Calculations on MoCo5 (space group P-62m) with optB88-vdW yield a formation energy of 0.00 eV/atom.
With r2SCAN meta-GGA, we obtain for SnGe<sub>2</sub>N<sub>4</sub> (space group Imma) (+1% biaxial strain in the (010) plane) a lowest optical phonon at the zone centre (negative if imaginary) of 106.8 cm⁻¹, a mean lattice thermal conductivity at 300 K of 23.08 W/(m K) and a mean lattice thermal conductivity at 300 K with a single isotope of each element of 23.96 W/(m K).
With DFT (PBEsol), we obtain for Hf<sub>2</sub>RuCu (space group Fm-3m) (+0.8% uniaxial strain along [110]) a volume of 16.6 Å³/atom.
Calculations on ZnTaPt2 (space group Pmm2) with r2SCAN-L yield a volume of 15.8 Å³/atom.
Calculations on TiMoSi<sub>3</sub>C<sub>5</sub> (space group P3m1) (+2% biaxial strain in the (0001) plane, other dimensions held) with HSE06 hybrid DFT yield a density of states within about 0.2 eV of the Fermi level of 0.209 states/eV per atom.
Calculations on TiW<sub>2</sub>C<sub>2</sub> (space group Immm) (on the lattice of TiNb2C2) with r2SCAN meta-GGA yield a mean distance to the nearest neighbour of 2.142 Å and a mean distance from the W site to its 4 nearest neighbours of 2.167 Å.
With DFT (PBEsol), we obtain for Na<sub>3</sub>Ag<sub>3</sub>Sb<sub>2</sub> (space group R-3m) a shear modulus (Hill average) of 13.93 GPa, a Young's modulus (Hill average) of 36.15 GPa, an elastic constant C11 of 59.71 GPa, an elastic constant C12 of 19.23 GPa, an elastic constant C13 of 15.75 GPa and an elastic constant C33 of 49.13 GPa.
With LAK, we obtain for TiSi<sub>2</sub>S<sub>6</sub> (space group P-31m) a density of states within about 0.2 eV of the Fermi level of 0.075 states/eV per atom.